## Li$_{2}$Nb$_{4}$O$_{11}$ [R-3c, rhombohedral]
HSE06 results
formation energy: -2.7 eV per atom

## Zr$_{3}$Nb$_{11}$N [P4/mmm, tetragonal]
r2SCAN results
calculated density: 8.08 g/cm^3
E$_{coh}$: 6.42 eV per atom
total DOS at the Fermi energy: 1.223 per eV per atom

## BaNb$_{2}$O$_{6}$ [Pbam, orthorhombic]
r2SCAN+rVV10 results
calculated density: 5.63 g/cm^3
ΔE vs. competing phases: -51 meV per atom
E$_{coh}$: 6.80 eV per atom
experimental value: BaNb2O6 (orthorhombic): density = 5.44 g/cm³ (298 K)

## MgSi$_{7}$C$_{7}$ [P3m1, trigonal], carriers: electrons, per-atom: 0.1
r2SCAN results
T$_{c}$ at 0.1 e/atom electron doping (r2SCAN): 3.3 K
superconducting critical temperature T$_{c}$ at an electron doping of 0.1 per atom (anisotropic theory, r2SCAN): 4.3 K
r2SCAN electron-phonon coupling constant λ at a doping of 0.1 electrons per atom: 0.44
r2SCAN logarithmically averaged phonon energy ħω_log with 0.1 added electrons per atom: 46.2 meV

## Si$_{3}$N$_{4}$ [P6$_{3}$/m, hexagonal]
HSE06 results
calculated band gap: 5.5 eV
experimental value: Si3N4 (amorphous): band gap = 5.0 eV (298 K)

## V$_{2}$CoNi [I4/mmm, tetragonal]
OFR2 results
calculated band gap: 0.0 eV

## HfVP [Pnma]
r2SCAN results
shear modulus of elasticity: 122 GPa
Young's modulus of elasticity: 303 GPa

## KTlBaZn$_{2}$Si$_{2}$Te$_{8}$ [P222, orthorhombic]
HSE06 results
calculated E$_{g}$^dir: 1.93 eV
calculated SOC-corrected band gap: 1.67 eV
calculated density: 5.27 g/cm^3
ΔE vs. competing phases: 7 meV per atom

## WB$_{2}$S$_{4}$ [R-3m, rhombohedral]
HSE06 results
calculated E$_{g}$^dir: 2.64 eV

## Li$_{3}$Ti$_{2}$O$_{5}$ [Immm, orthorhombic]
r2SCAN+U, harmonic results
softest zone-centre optic mode frequency (r²SCAN+U, negative when imaginary): 128 1/cm
ω$_{max}$(Γ) (r2SCAN+U, no LO-TO splitting): 674 1/cm
min ω$_{ph}$(q) over cell-doubling q (r2SCAN+U, < 0 if imaginary): -1626 1/cm
frequency of the most unstable phonon mode from r²SCAN+U (negative, or 0 if all modes are stable): -1922 1/cm
phonon ω$_{max}$ (r2SCAN+U): 1025 1/cm

## Mg$_{4}$Cu$_{4}$InSn$_{3}$ [P-43m, cubic]
r2SCAN results
difference in %R between polarizations (λ = 633 nm): 0 points
CIELAB a* − b*: 70

## LuScPtB3C3Bi [R3], (01-18) surface
r2SCAN results
surface energy γ: 1.6 J m-2